Calculated properties

Within GW (G0W0 from r2SCAN), InScTe3 (Cmc21) (start: r²SCAN) is found to have a computed energy band gap of 1.63 eV.